When intermetallic SrRu2IrGa4 (No. 166) is calculated with optB88-vdW, the density of states N(E) averaged over approximately EF ± 0.4 eV is 0.527 states/eV per atom. When substitutional gold on the nickel site (site 2 of 5) in TiNi12Sb3 (titanium nickel antimonide) (No. 123) (4.17% Au) is calculated with OFR2, the density of states N(E) averaged over approximately EF ± 0.4 eV is 0.731 states/eV per atom. When CGeSi (010) (No. 8) (5.0 Å film) is calculated with DFT-r2SCAN, the density of states N(E) averaged over approximately EF ± 0.2 eV is 0.349 states/eV per atom. We ran DFT-PBEsol on a neutral Ga-on-Co antisite in Sc3RuCo2Ga3 (P31m) (27-atom cell, from the pure elements) and found that its defect formation energy is -0.8 eV. When Cs2BaZnCdS4 (Cm) is calculated with optB88-vdW, the ΔH_mix relative to Cs2BaZn2S4 (C2/m) and Cs2BaCd2S4 (C2/m) is 7.797 meV atom⁻¹. When a neutral Ti vacancy (site 1 of 3) in TaTi5O12 (C2/m) (36-atom cell) is calculated with DFT-PBEsol, the density of states N(E) averaged over approximately EF ± 0.4 eV is 0.400 states/eV per atom. When intermetallic AgZnGa (No. 107) is calculated with DFT-r2SCAN, the density of states N(E) averaged over approximately EF ± 0.2 eV is 0.211 states/eV per atom and the Fermi velocity averaged over the Fermi surface is 13.30 10⁵ m/s. We ran DFT-r2SCAN on Mo3Se3Te5Ti (No. 1) and found that its density of states N(E) averaged over approximately EF ± 0.4 eV is 0.424 states/eV per atom. We ran DFT (LDA) on intermetallic Y2Ir3PdGa4 (No. 115) and found that its density of states N(E) averaged over approximately EF ± 0.4 eV is 0.548 states/eV per atom. We ran vdW-DF2 on As2Ga5N2P (11-20) (No. 160) (7.3 Å film) (remark: doubtful: it includes the strain energy of another functional's geometry) and found that its surface energy σ is 0.2 J m-2. We ran DFT-PBEsol on a (110) film of La3RhAu (about 12 Å thick (on the ordered crystal's own axes)) and found that its density of states N(E) averaged over approximately EF ± 0.2 eV is 1.113 states/eV per atom. When InAlTe3 (R3m) is calculated with rVV10, the density of states N(E) averaged over approximately EF ± 0.2 eV is 0.286 states/eV per atom.